Calculated properties

Q: What does PBEsol (partly with r2SCAN force constants) + T-matrix and Boltzmann transport give for Ti on C's site in 3C-SiC [F-43m] (charge +1, 1 unpaired electron, Ti relaxed off the site, like an interstitial beside a vacancy, no free-carrier scattering, 1e20 defects/cm³) (remark: the same calculation in r2SCAN missed its lab check on dopants that give free carriers; the defect's scattering is probably a little low; leaves out scattering by the defect's spin or reorientation; may not be converged in the phonon mesh; from a small supercell, whose images affect the defect strongly; sensitive to a small gap between the defect's levels)?
A: The reduction of the lattice thermal conductivity at 300 K is 64 % and the added thermal resistivity at 300 K is 3.7 m K/kW.

Task: estimate the r2SCAN + T-matrix and Boltzmann transport result for a carbon dopant on a nitrogen site (C_N) in aluminum nitride (charge state +5, off-site C (interstitial–vacancy-like), free-carrier scattering neglected, defect concentration 1×10²⁰ cm⁻³, directionally averaged) (remark: this method missed its lab check on dopants that give free carriers; the defect's scattering is probably a little low).
Answer: reduction of the lattice thermal conductivity at 300 K 72 % and added thermal resistivity at 300 K 7.3 m K/kW

Task: estimate the HSE06 (partly with r2SCAN force constants) + T-matrix and Boltzmann transport result for a chromium interstitial (Cr_i) in zinc-blende GeSi [F-43m, No. 216] (ordered configuration, +1 charge state, 5 unpaired spins, carrier scattering excluded, defect density 1e20 cm⁻³) (remark: the same calculation in r2SCAN missed its lab check on dopants that give free carriers; leaves out scattering by the defect's spin or reorientation; the real, disordered material conducts heat much less well).
Answer: reduction of the lattice thermal conductivity at 300 K 50 % and added thermal resistivity at 300 K 7.7 m K/kW

Task: estimate the HSE06 (partly with r2SCAN force constants) + T-matrix and Boltzmann transport result for a carbon interstitial (C_i) in gallium arsenide (defect conc. 1E20/cm³, zero charge, 2 unpaired e⁻) (remark: the same calculation in r2SCAN missed its lab check; leaves out scattering by the defect's spin or reorientation; from a small supercell, whose images affect the defect strongly; rough, as an atom is too loosely held to be harmonic).
Answer: reduction of the lattice thermal conductivity at 300 K 40 % and added thermal resistivity at 300 K 15 m K/kW

Task: estimate the PBEsol (partly with r2SCAN force constants) + T-matrix and Boltzmann transport result for As on N's site in β-Si3N4 [P63/m] (6h N site, charge -2, As relaxed off the site, no free-carrier scattering, 1e20 defects/cm³, averaged over directions) (remark: the same calculation in r2SCAN missed its lab check on dopants that give free carriers; the defect's scattering is probably a little low; may not be converged in the phonon mesh; this method makes the pure crystal's conductivity far too high; a defect's relative effect may be much too large).
Answer: reduction of the lattice thermal conductivity at 300 K 68 %

Task: estimate the HSE06 (partly with r2SCAN force constants) + T-matrix and Boltzmann transport result for a lead dopant on a gallium site (Pb_Ga) in β-gallium(III) oxide [C2/m, No. 12] (octahedrally coordinated Ga site, q = +1, defect density 1e20 cm⁻³, without phonon-carrier scattering, orientation-averaged) (remark: the same calculation in r2SCAN missed its lab check on dopants that give free carriers; the defect's scattering is probably a little low; probably a little high, from the phonon mesh).
Answer: reduction of the lattice thermal conductivity at 300 K 22 % and added thermal resistivity at 300 K 17 m K/kW

Task: estimate the HSE06 (partly with r2SCAN force constants) + T-matrix and Boltzmann transport result for Ce on Ga's site in ZnInGaO4 [R3m] (ordered model, charge +1, no free-carrier scattering, 1e20 defects/cm³, averaged over directions) (remark: the same calculation in r2SCAN missed its lab check on dopants that give free carriers; the defect's scattering is probably a little low; the real, disordered material conducts heat much less well; probably a little high, from the phonon mesh).
Answer: reduction of the lattice thermal conductivity at 300 K 20 % and added thermal resistivity at 300 K 10 m K/kW

Q: What does r2SCAN + T-matrix and Boltzmann transport give for a chromium dopant on a zinc site (Cr_Zn) in zinc oxide (orientation-averaged, defect charge +2, spin moment 2 μ_B, concentration 1·10²⁰ cm⁻³, neglecting scattering by free electrons and holes) (remark: this method missed its lab check on dopants that give free carriers; the defect's scattering is probably a little low; leaves out scattering by the defect's spin or reorientation)?
A: The reduction of the lattice thermal conductivity at 300 K is 24 % and the added thermal resistivity at 300 K is 6.7 m K/kW.

Q: What does PBEsol (partly with r2SCAN force constants) + T-matrix and Boltzmann transport give for a zinc interstitial (Zn_i) in zinc-blende aluminum phosphide [F-43m, No. 216] (1E20 defects/cc, defect charge +2, free-carrier scattering off) (remark: the same calculation in r2SCAN missed its lab check on dopants that give free carriers; the defect's scattering is probably a little low)?
A: The reduction of the lattice thermal conductivity at 300 K is 54 % and the added thermal resistivity at 300 K is 14 m K/kW.

Task: estimate the r2SCAN + T-matrix and Boltzmann transport result for a cobalt dopant on a boron site (Co_B) in boron nitride [F-43m, No. 216] (defect conc. 1E20/cm³, zero charge, 2 unpaired e⁻) (remark: this method missed its lab check; leaves out scattering by the defect's spin or reorientation; rough, as its electronic state depends on the k-points; the force constants are rough).
Answer: reduction of the lattice thermal conductivity at 300 K 65 % and added thermal resistivity at 300 K 2.3 m K/kW

Task: estimate the PBEsol (partly with r2SCAN force constants) + T-matrix and Boltzmann transport result for a chlorine interstitial (Cl_i) in gallium nitride (charge state +1, free-carrier scattering neglected, defect concentration 1 × 10²⁰ cm⁻³, directionally averaged) (remark: the same calculation in r2SCAN missed its lab check on dopants that give free carriers; the defect's scattering is probably a little low).
Answer: reduction of the lattice thermal conductivity at 300 K 68 % and added thermal resistivity at 300 K 9.5 m K/kW

Q: What does HSE06 (partly with r2SCAN force constants) + T-matrix and Boltzmann transport give for a substitutional chromium dopant (Cr_C) in diamond (carbon) (charge state -1, 1 unpaired electron, free-carrier scattering neglected, defect concentration 1 × 10²⁰ cm⁻³) (remark: the same calculation in r2SCAN missed its lab check on dopants that give free carriers; leaves out scattering by the defect's spin or reorientation; rough, as its electronic state depends on the k-points)?
A: The reduction of the lattice thermal conductivity at 300 K is 75 % and the added thermal resistivity at 300 K is 1.2 m K/kW.

Q: What does HSE06 (partly with r2SCAN force constants) + T-matrix and Boltzmann transport give for a sulfur dopant on an oxygen site (S_O) in cassiterite (tin dioxide) (neutral defects, 1 × 10²⁰ cm⁻³, directionally averaged) (remark: the same calculation in r2SCAN missed its lab check)?
A: The reduction of the lattice thermal conductivity at 300 K is 23 % and the added thermal resistivity at 300 K is 6.2 m K/kW.